Computed values

crystal, symmetry, system, measured, functional, result
RbHf2AsS3, Cm, "gap: HSE06, wavelength: 589, thickness: 500", -, "an independent-particle absorption spectrum (r²SCAN+rVV10, shifted to HSE06's gap)", theoretical offset of the absorption edge above E_g 0.02 eV; polarization anisotropy of the absorption onset 1.25 eV; α at λ = 589 nm 22.98 per μm; maximum theoretical power conversion efficiency (PCE) of a solar absorber layer 500 nm thick 20.8 %
cotunnite-type SrCl2, Pnma, "gap: HSE06, wavelength: 589, thickness: 500", SrCl2 (Fm-3m): refractive index = 1.65 (at 589 nm), "an independent-particle absorption spectrum (r²SCAN+rVV10, shifted to HSE06's gap)", theoretical offset of the absorption edge above E_g 0.39 eV; polarization anisotropy of the absorption onset 0.04 eV; α at λ = 589 nm 0.00 per μm; maximum theoretical power conversion efficiency (PCE) of a solar absorber layer 500 nm thick 0.0 %; refractive index at a wavelength of 589 nm 1.79; 589 nm birefringence 0.007
K2SnI4, C2/m, "gap: HSE06, wavelength: 589, thickness: 500", -, "an independent-particle absorption spectrum (r²SCAN, shifted to HSE06's gap)", theoretical offset of the absorption edge above E_g 0.01 eV; refractive index at a wavelength of 589 nm 2.06; 589 nm birefringence 0.108
MgTeCl6, R3, "gap: G0W0, wavelength: 226, thickness: 500", -, "an independent-particle absorption spectrum (r²SCAN+rVV10, shifted to G0W0's gap)", theoretical offset of the absorption edge above E_g 0.06 eV; 226 nm birefringence 0.926